DFT results

[r2SCAN molecular dynamics] uncovered Pt(111) substrate, one impact of a neutral 6.8 eV Xe atom, incidence angle 30° from the surface normal, impact parameters 1.18 and 1.58 Å to two top-layer Pt atoms, slab at 0 K, depth measured from the topmost host atom, positive inward (remark: one trajectory, not a mean): depth of the projectile (at 1.3 fs) = -4.19 Å, depth of the projectile (at 24 fs) = -3.56 Å, depth of the projectile (at 44.4 fs) = -3.00 Å, depth of the projectile (at 65.1 fs) = -2.44 Å, depth of the projectile (at 88.1 fs) = -1.92 Å, depth of the projectile (at 93.9 fs) = -1.84 Å
[r2SCAN molecular dynamics] uncovered W(100) substrate, one impact of a neutral 15 eV He atom, target at 0 K, bombarded at normal incidence, line of incidence 1.87 and 1.94 Å from two W atoms in the top surface plane, depth zero at the highest host atom, negative on the vacuum side (remark: one trajectory, not a mean): depth of the projectile (at 0.5 fs) = -2.97 Å, depth of the projectile (at 2.9 fs) = -2.32 Å, depth of the projectile (at 5.4 fs) = -1.67 Å, depth of the projectile (at 7.9 fs) = -1.02 Å, depth of the projectile (at 10.6 fs) = -0.38 Å, depth of the projectile (at 13.6 fs) = 0.25 Å
[r2SCAN molecular dynamics] adsorbate-free buckled-dimer Si(100)-p(2×2) surface, one impact of a neutral 5 eV H atom, θ_i = 0° from the normal, aim point 0.1 Å off the topmost Si, impact parameter b = 0.10 Å (top Si) and 1.82 Å (Si, 1.4 Å deep), T_slab = 0 K, depth = 0 at the topmost host atom, positive downward (remark: one trajectory, not a mean): depth of the projectile (at 10.5 fs) = -1.90 Å, depth of the projectile (at 12.5 fs) = -2.51 Å, depth of the projectile (at 14.7 fs) = -3.13 Å